r²SCAN+rVV10 predicts that AlGaS2Te [Pmm2] (+1.5% shear strain between [100] and [001]) has a hole conductivity effective mass (directional harmonic mean) of 1.950 m_e.